Formula, Case, Functional, Remark, net number of Nb atoms deposited per unit area per cycle at 200 °C [atoms/nm²], net number of Si atoms deposited per unit area per cycle at 200 °C [atoms/nm²]
"thermal ALD, film: NbSi2, starting surface: NbSi2(10-12), Si-terminated, pulse sequence: NbBr5, SiCl4, H2", "doses: 10 Pa for 2 s then 100 Pa for 10 s then 100 Pa for 10 s, with 5 s purges", a mean-field microkinetic model on r2SCAN+rVV10//rev-vdW-DF2 (worse than guessing on published processes), "this model missed its lab check; some by-products' volatility is assumed; saturation is unsure, as dense layers rebuild the surface; etching; that may be false, as this functional puts deposition too far uphill", -1.0, -2.1